## gaseous BaS, name: barium monosulfide
ωB97M-V without VV10//ωB97X-D3(BJ) results
total dipole moment: 11.35 D

## gaseous Hf(C12H20N)(C7H7) (C12H20N has SMILES CC(C)(C)c1ccc(C(C)(C)C)[n-]1, C7H7 has SMILES C1=CC=C[CH-]C=C1), from the crystal with space group P21/c, 4 formula units per primitive cell, hypothetical packing copied from the Zr analogue
rev-vdW-DF2 results
total dipole moment: 2.44 D
average Hf–N bond length: 2.342 Å
average Hf–C bond length: 2.369 Å

## gaseous ZrF2Cl, name: chlorodifluorozirconium
ωB97M-V without VV10//ωB97X-D3(BJ) results
total dipole moment: 0.35 D

## isolated neutral Ca–Ti diatomic system, lowest-energy state found, μ > 0 for Ti(δ+) polarity
scalar-relativistic r²SCAN results
dipole moment function μ(R) at R = 0.2 Å: -1.34 D
dipole moment function μ(R) at R = 0.25 Å: -1.64 D
dipole moment function μ(R) at R = 0.3 Å: -1.82 D
dipole moment function μ(R) at R = 0.35 Å: -1.26 D
dipole moment function μ(R) at R = 0.4 Å: 0.37 D
dipole moment function μ(R) at R = 0.45 Å: 1.07 D

## gaseous Cu(CH3N(CH3)NH)
ωB97X-D3(BJ) results
permanent dipole moment: 2.84 D

## isolated neutral Ag–Os diatomic system, lowest-energy state found, μ > 0 for Os(δ+) polarity
scalar-relativistic r²SCAN results
dipole moment function μ(R) at R = 0.9 Å: 0.92 D
dipole moment function μ(R) at R = 1 Å: 1.03 D
dipole moment function μ(R) at R = 1.1 Å: 1.10 D
dipole moment function μ(R) at R = 1.2 Å: 1.36 D
dipole moment function μ(R) at R = 1.3 Å: 1.26 D
dipole moment function μ(R) at R = 1.4 Å: 0.65 D

## gaseous Fe(C2Me2)(CO)3, name: (2-butyne)tricarbonyliron
ωB97M-V without VV10//ωB97X-D3(BJ) results
total dipole moment: 2.47 D

## gaseous GaF3(thf), name: trifluoro(tetrahydrofuran)gallium
ωB97M-V without VV10//ωB97X-D3(BJ) results
total dipole moment: 6.93 D

## isolated neutral C–Mg diatomic system, lowest-energy state found, μ > 0 for Mg(δ+) polarity
scalar-relativistic r²SCAN results
dipole moment function μ(R) at R = 0.3 Å: -2.85 D
dipole moment function μ(R) at R = 0.35 Å: -2.79 D
dipole moment function μ(R) at R = 0.4 Å: 0.60 D
dipole moment function μ(R) at R = 0.45 Å: 0.95 D
dipole moment function μ(R) at R = 0.5 Å: 1.11 D
dipole moment function μ(R) at R = 0.6 Å: 1.13 D

## gaseous SbCl3(NMe3)
PBE0-D3(BJ) results
permanent dipole moment: 6.43 D
energy of the highest-lying occupied molecular orbital: -7.34 eV
computed HOMO–LUMO gap: 5.80 eV
zero-point vibrational energy (ZPVE): 331.3 kJ mol⁻¹
absolute entropy at 298 K (standard state): 469 J/(mol K)
harmonic vibrational frequency of the most intense IR band: 3006 1/cm

## isolated neutral Ne–Ca diatomic system, lowest-energy state found, μ > 0 for Ca(δ+) polarity
scalar-relativistic r²SCAN results
dipole moment function μ(R) at R = 2.6 Å: -1.61 D
dipole moment function μ(R) at R = 2.8 Å: -1.35 D
dipole moment function μ(R) at R = 3 Å: -1.09 D
dipole moment function μ(R) at R = 3.25 Å: -0.78 D
dipole moment function μ(R) at R = 3.5 Å: -0.52 D

## gaseous Ba(tfac)2, tfac: trifluoroacetylacetonato
PBE0-D3(BJ) results
permanent dipole moment: 3.26 D
energy of the highest-lying occupied molecular orbital: -7.01 eV
computed HOMO–LUMO gap: 5.11 eV
zero-point vibrational energy (ZPVE): 466.1 kJ mol⁻¹
absolute entropy at 298 K (standard state): 691 J/(mol K)
harmonic vibrational frequency of the most intense IR band: 1682 1/cm

## gaseous ZnCl(NCO)
PBE0-D3(BJ) results
permanent dipole moment: 1.32 D
energy of the highest-lying occupied molecular orbital: -8.64 eV
computed HOMO–LUMO gap: 7.11 eV
zero-point vibrational energy (ZPVE): 38.2 kJ mol⁻¹
absolute entropy at 298 K (standard state): 327 J/(mol K)
harmonic vibrational frequency of the most intense IR band: 2372 1/cm

## isolated neutral Kr–Hg diatomic system, lowest-energy state found, μ > 0 for Hg(δ+) polarity
scalar-relativistic r²SCAN results
dipole moment function μ(R) at R = 0.8 Å: -3.92 D
dipole moment function μ(R) at R = 0.9 Å: -3.07 D
dipole moment function μ(R) at R = 1 Å: -3.04 D
dipole moment function μ(R) at R = 1.1 Å: -3.21 D
dipole moment function μ(R) at R = 1.2 Å: -3.45 D
dipole moment function μ(R) at R = 1.3 Å: -3.70 D

## gaseous [GaH2I]2
PBE0-D3(BJ) results
permanent dipole moment: 0.16 D
energy of the highest-lying occupied molecular orbital: -7.72 eV
computed HOMO–LUMO gap: 6.19 eV
zero-point vibrational energy (ZPVE): 79.5 kJ mol⁻¹
absolute entropy at 298 K (standard state): 406 J/(mol K)
harmonic vibrational frequency of the most intense IR band: 687 1/cm

## an isolated pair of neutral Na and P atoms, lowest electronic state found, positive if the P end is positive
scalar-relativistic r²SCAN results
dipole moment function μ(R) at R = 1.4 Å: -5.31 D
dipole moment function μ(R) at R = 1.5 Å: -5.33 D
dipole moment function μ(R) at R = 1.6 Å: -5.04 D
dipole moment function μ(R) at R = 1.8 Å: -5.88 D
dipole moment function μ(R) at R = 2 Å: -6.49 D
dipole moment function μ(R) at R = 2.2 Å: -6.34 D

## isolated neutral O–Te diatomic system, lowest-energy state found, μ > 0 for Te(δ+) polarity
scalar-relativistic r²SCAN results
dipole moment function μ(R) at R = 0.5 Å: 2.13 D
dipole moment function μ(R) at R = 0.6 Å: -0.94 D
dipole moment function μ(R) at R = 0.7 Å: -1.78 D
dipole moment function μ(R) at R = 0.8 Å: -2.32 D
dipole moment function μ(R) at R = 0.9 Å: -2.76 D
dipole moment function μ(R) at R = 1 Å: -1.69 D

## isolated neutral Cu–W diatomic system, lowest-energy state found, μ > 0 for W(δ+) polarity
scalar-relativistic r²SCAN results
dipole moment function μ(R) at R = 0.8 Å: 3.13 D
dipole moment function μ(R) at R = 0.9 Å: 3.19 D
dipole moment function μ(R) at R = 1 Å: 3.11 D
dipole moment function μ(R) at R = 1.1 Å: 2.10 D
dipole moment function μ(R) at R = 1.2 Å: 2.09 D
dipole moment function μ(R) at R = 1.3 Å: 2.05 D

## gaseous TiC9ClH16NSi, the monomer of Ti2(C3H9NSi)2(C5H4Me)2Cl2 (C3H9NSi has SMILES C[Si](C)(C)[N-2]), from the crystal with space group P-421c, 4 formula units per primitive cell
rev-vdW-DF2 results
total dipole moment: 3.20 D

## gaseous BCl2F
ωB97X-D3(BJ) results
permanent dipole moment: 0.28 D

## gaseous WOCl4(C2H4), name: tetrachloro(ethylene)oxotungsten
ωB97M-V without VV10//ωB97X-D3(BJ) results
total dipole moment: 2.25 D

## gaseous BF3(OMe2)
PBE0-D3(BJ) results
permanent dipole moment: 5.44 D
energy of the highest-lying occupied molecular orbital: -9.70 eV
computed HOMO–LUMO gap: 9.27 eV
zero-point vibrational energy (ZPVE): 250.9 kJ mol⁻¹
absolute entropy at 298 K (standard state): 364 J/(mol K)
harmonic vibrational frequency of the most intense IR band: 1302 1/cm

## gaseous MoCpCl2, name: dichloro(cyclopentadienyl)molybdenum
ωB97M-V without VV10//ωB97X-D3(BJ) results
total dipole moment: 6.35 D

## gaseous BH(NMe2), name: (dimethylamido)hydridoboron
ωB97M-V without VV10//ωB97X-D3(BJ) results
total dipole moment: 2.40 D

## gaseous SiBr3OCH3
ωB97X-D3(BJ) results
permanent dipole moment: 1.90 D

## isolated neutral H–Fe diatomic system, lowest-energy state found, μ > 0 for Fe(δ+) polarity
scalar-relativistic r²SCAN results
dipole moment function μ(R) at R = 1.2 Å: 1.88 D
dipole moment function μ(R) at R = 1.3 Å: 2.06 D

## gaseous CrI3, name: chromium triiodide
ωB97M-V without VV10//ωB97X-D3(BJ) results
total dipole moment: 0.02 D

## isolated neutral Ga–Pd diatomic system, lowest-energy state found, μ > 0 for Pd(δ+) polarity
scalar-relativistic r²SCAN results
dipole moment function μ(R) at R = 1.3 Å: -1.20 D
dipole moment function μ(R) at R = 1.4 Å: -1.04 D
dipole moment function μ(R) at R = 1.5 Å: -0.86 D
dipole moment function μ(R) at R = 1.6 Å: -0.68 D
dipole moment function μ(R) at R = 1.8 Å: -0.34 D
dipole moment function μ(R) at R = 2 Å: -0.22 D

## gaseous ZnMe2(thf), name: dimethyl(tetrahydrofuran)zinc
ωB97M-V without VV10//ωB97X-D3(BJ) results
total dipole moment: 3.29 D

## isolated neutral Zn–Xe diatomic system, lowest-energy state found, μ > 0 for Xe(δ+) polarity
scalar-relativistic r²SCAN results
dipole moment function μ(R) at R = 2.2 Å: 3.98 D
dipole moment function μ(R) at R = 2.4 Å: 3.25 D
dipole moment function μ(R) at R = 2.6 Å: 2.55 D
dipole moment function μ(R) at R = 2.8 Å: 1.92 D
dipole moment function μ(R) at R = 3 Å: 1.41 D
dipole moment function μ(R) at R = 3.25 Å: 0.91 D

## gaseous PH(OH), name: hydrido(hydroxo)phosphorus
ωB97M-V without VV10//ωB97X-D3(BJ) results
total dipole moment: 1.02 D

## gaseous CH3N(CH3)SiH2CH2SiH2CH3
ωB97X-D3(BJ) results
permanent dipole moment: 0.71 D